{"compound": "oxygen-vacancy–hydrogen complex near the interface of an amorphous HfO₂ film on amorphous InGa₃Zn₂O₈", "system": "at a depth of 0.1 Å in amorphous HfO₂ from interface 2", "method": "HISS", "remark": "one site in one model; the glass itself may hold the carrier; the passivant doesn't stay bonded at the defect; a nearby site is lower; a lower state of another sort isn't counted; the same calculation in HSE06 missed its lab check", "+3/+1 trap level above the valence band edge of amorphous InGa₃Zn₂O₈ [eV]": 3.80}